PW91 run on L12 NbZn₃(111), 9.1 Å film (remark: doubtful: it includes the strain energy of another functional's geometry) finished: E_surf = 1.75 J/m2
SevenNet-0 (machine-learned potential) run on Nb₂AsP(100) in Imm2, orthorhombic, 8.4 Å film finished: E_surf = 1.95 J/m2
DFT (LDA) run on Fe-Pt-Ni compound FePtNi in P3m1, trigonal, (112̄0) face, 4.0 Å film (remark: doubtful: it includes the strain energy of another functional's geometry) finished: E_surf = 2.90 J/m2
DFT-PBE run on Cu₂InAlO₄ (copper indium aluminum oxide) in C2/m, monoclinic, (010) face, 7.7 Å film finished: E_surf = 0.77 J/m2
DFT (LDA) run on ZrPtSi (zirconium platinum silicide) in Pnma, orthorhombic, (001) face, 11.3 Å film (remark: doubtful: it includes the strain energy of another functional's geometry) finished: E_surf = 2.87 J/m2
DFT-PBE run on NiZrP2 in P4/nmm, (100) surface, 3.6 Å film finished: E_surf = 1.38 J/m2
DFT-PBEsol run on Ti-Pd-Zn compound Ti₂PdZn in P4/mmm, tetragonal, (110) face, 9.0 Å film finished: E_surf = 1.81 J/m2
LAK run on Pb3Se2Te in Immm, (001) surface, 13.2 Å film (remark: doubtful: it includes the strain energy of another functional's geometry) finished: E_surf = 0.25 J/m2
DFT (LDA) run on D022-TiGa₃(100), 7.5 Å film (remark: doubtful: it includes the strain energy of another functional's geometry) finished: E_surf = 1.81 J/m2
DFT-r2SCAN run on SrZn₂N₂ (strontium zinc nitride) in P3̄m1, trigonal, (112̄0) face, 5.4 Å film finished: E_surf = 1.26 J/m2
SevenNet-0 (machine-learned potential) run on rock-salt KI(001), 10.5 Å film finished: E_surf = 0.07 J/m2; vs measured: surface energy 0.139 J/m² ((001) face, extrapolated to 0 K, cleavage or contact angle)
revPBE run on TiVSi₄ (titanium vanadium silicide) in P2/c, monoclinic, (001) face, 6.1 Å film (remark: doubtful: it includes the strain energy of another functional's geometry) finished: E_surf = 2.28 J/m2
PET-MAD-S 1.6 (machine-learned potential) run on WMo₃N₂ (tungsten molybdenum nitride) in Imm2, orthorhombic, (010) face, 6.4 Å film finished: E_surf = 2.28 J/m2
DFT-PBE run on marcasite FeTe₂(010), 15.6 Å film (remark: doubtful) finished: E_surf = 0.83 J/m2
DFT-r2SCAN run on AgPdAl2 in Fm-3m, (110) surface, 6.6 Å film (remark: doubtful: it includes the strain energy of another functional's geometry) finished: E_surf = 1.05 J/m2
r²SCAN+rVV10 run on TiIrSi2 in Pmc21, (010) surface, 14.0 Å film (remark: doubtful: it includes the strain energy of another functional's geometry) finished: E_surf = 1.91 J/m2